Q: What does HSE06 give for W on Ge's site in diamond-cubic Ge [Fd-3m] (at the measured lattice, charge 0, spin 1, about Td symmetry, nucleus: Ge with 4 Ge at 2.45 Å, 4.03 Å from the atom with the most spin, mean of 12 alike)?
A: The atomic spin population (Voronoi partitioning) is 0.014 electrons, the atomic s spin population ρ$_s$ (PAW sphere) is 0.004 electrons and the PAW-sphere p spin population of the atom is 0.007 electrons.

Task: estimate the r2SCAN result for C on O's site with added H near the interface of amorphous HfO2 on amorphous InGaZn4O7 (0.2 Å into the amorphous HfO2 from interface 1) (remark: one site in one model; one charge is only metastable; the glass itself may hold the carrier; the passivant doesn't stay bonded at the defect; includes a wider rearrangement of the stack; the same calculation in HSE06 missed its lab check).
Answer: Fermi level above the amorphous InGaZn$_4$O$_7$ VBM at which charge states +5 and +1 have equal formation energy 1.98 eV, Fermi level above the amorphous InGaZn$_4$O$_7$ VBM at which charge states +4 and +3 have equal formation energy 1.40 eV, Fermi level above the amorphous InGaZn$_4$O$_7$ VBM at which charge states +3 and +2 have equal formation energy 2.05 eV and Fermi level above the amorphous InGaZn$_4$O$_7$ VBM at which charge states +2 and +1 have equal formation energy 1.55 eV

Task: estimate the LDA on r2SCAN+rVV10 geometries result for a free-standing (010) film of 6 cation layers cut from polar orthorhombic (Pca21) Hf0.5Zr0.5O2 (polar axis c, Hf and Zr in alternate planes, 2×1 cell, bare, doped with 1 Sr for Hf and 1 O vacancy per 53 Å² cell, dopants in the middle layers) (remark: not checked against measurements; includes a lasting rearrangement of the host; includes a rearrangement of a face).
Answer: dopant formation energy with rock-salt SrO as source and monoclinic HfO$_2$ as sink -0.136 eV per Sr and vacuum-level step change abs(ΔE$_{vac}$(doped) − ΔE$_{vac}$(undoped)) 1.16 eV

Task: estimate the r2SCAN on r2SCAN+rVV10 geometries result for a surface N atom (bonded to 2 Al, and to C of the adsorbate; 0.1 Å above the adsorbate-free surface's top heavy atom) beside intact adsorbed Mo(CO)6 on clean AlN(10$\bar{1}$0) surface (θ = 1.08 nm⁻²) (remark: a bond of the surface opens).
Answer: ground-state partial charge on N from Bader analysis -1.92 e and Bader charge of N with the core hole (hole charge included) -1.54 e